Computed values

AgAu₂Al (space group Cm) by PBEsol (remark: doubtful: it relaxed to a cell whose proportions differ from the given one's by over 8%) => enthalpy of formation -0.24 eV per atom
SnSi₆C (space group P4̄2m) by SCAN+rVV10 => enthalpy of formation 0.31 eV per atom